DFT results

According to LDA, polar orthorhombic (Pca21) HfO2 with Al on 6.25% of the cation sites and V on 6.25% of the cation sites (stress-free, one quasi-random Hf28Al2V2O64 cell, single domain, axis 1 the long one and 3 along the polarization as counted from fluorite) (remark: not checked against measurements) has an elastic constant C44 of 83 GPa, an elastic constant C55 of 76 GPa and an elastic constant C66 of 117 GPa. According to r²SCAN+rVV10, polar orthorhombic (Pca21) ZrO2 with N on 3.12% of the anion sites and compensating vacancies on 1.56% of the O sites ((001) film at +2% biaxial strain, Zr32O61N2 cell, single domain, axis 1 the long one and 3 along the polarization as counted from fluorite) (remark: not checked against measurements) has an elastic constant C44 of 78 GPa, an elastic constant C55 of 68 GPa and an elastic constant C66 of 95 GPa. At the r²SCAN+rVV10 level, polar Pca2₁ HfO2 containing Mg on 3.12% of cation sites together with compensating O-site vacancies on 1.56% of O sites ((111)-oriented film, ε = +2% (biaxial), one Hf31MgO63 special quasirandom structure, monodomain, x1 along the long cell axis, x3 along P referenced to fluorite) (remark: not checked against measurements) shows an elastic constant C44 of 82 GPa, an elastic constant C55 of 68 GPa and an elastic constant C66 of 110 GPa. At the LDA level, Pca2₁ ZrO2 with 12.5% La on cation sites and 6.25% F on anion sites (σ = 0, Zr28La4O60F4 SQS (one configuration), monodomain, direction 1 = longest axis, direction 3 = +P defined from the fluorite structure) (remark: not checked against measurements) shows an elastic constant C44 of 78 GPa, an elastic constant C55 of 76 GPa and an elastic constant C66 of 98 GPa. According to LDA, polar orthorhombic HfO2 (space group 29) with a cation-site Si fraction of 6.25% ((111)-oriented film, ε = -2% (biaxial), one Hf30Si2O64 special quasirandom structure, monodomain, x1 along the long cell axis, x3 along P referenced to fluorite) (remark: not checked against measurements) has an elastic constant C44 of 88 GPa, an elastic constant C55 of 68 GPa and an elastic constant C66 of 123 GPa. At the HSE06 level, Y- and Nb-codoped o-ZrO2 (Pca2₁), Y at 12.5% and Nb at 12.5% of the cation sublattice (σ = 0, Zr24Y4Nb4O64 SQS (one configuration), monodomain, direction 1 = longest axis, direction 3 = +P defined from the fluorite structure) (remark: not checked against measurements) shows an elastic constant C44 of 80 GPa, an elastic constant C55 of 60 GPa and an elastic constant C66 of 104 GPa. At the HSE06 level, polar orthorhombic (Pca21) Hf0.5Zr0.5O2 with N on 1.56% of the anion sites and F on 1.56% of the anion sites (σ = 0, Hf16Zr16O62NF SQS (one configuration), monodomain, direction 1 = longest axis, direction 3 = +P defined from the fluorite structure) (remark: not checked against measurements) shows an elastic constant C44 of 93 GPa, an elastic constant C55 of 87 GPa and an elastic constant C66 of 127 GPa. According to r²SCAN+rVV10, ferroelectric orthorhombic (Pca2_1) Hf0.25Zr0.75O2 with 3.12% uncompensated oxygen vacancies (per O site) (σ = 0, Zr24Hf8O62 SQS (one configuration), monodomain, direction 1 = longest axis, direction 3 = +P defined from the fluorite structure) (remark: not checked against measurements) has an elastic constant C44 of 89 GPa, an elastic constant C55 of 92 GPa and an elastic constant C66 of 130 GPa.